Simulation summary

[rev-vdW-DF2] TaSe2H [R3m], two-dimensional crystal, 3 monolayers (remark: doubtful): CBM depth below vacuum = 4.03 eV
[HISS] TiSiO4 (0 1 0) surface [P2_1/c], 8.8-Å-thick slab: CBM depth below vacuum = 4.82 eV
[HSE06+D3(BJ)] PtTe2 [P6_3mc], two-dimensional crystal, 2 monolayers (remark: doubtful): CBM depth below vacuum = 4.19 eV
[HISS] PbS2 [Pnnm], (100) surface, 10.8 Å film: CBM depth below vacuum = 3.67 eV
[HISS] ordered GaP0.2As0.6Sb0.2 (11-20) surface [R3m], 6.1-Å-thick slab: CBM depth below vacuum = 4.63 eV
[HISS] Sr2LuNbO6 [P21/c], (010) surface, 11.6 Å film: CBM depth below vacuum = 1.81 eV
[r²SCAN+SOC] La5P4As [Immm], (100) surface, 8.5 Å film: CBM depth below vacuum = 3.01 eV
[r²SCAN+rVV10] NiZr2S4 (0 1 0) surface [Cm], 7.3-Å-thick slab: CBM depth below vacuum = 4.09 eV